Calculated properties

Cd3ZnSe4 [R3m] | DFT (LDA) | K0: 66 GPa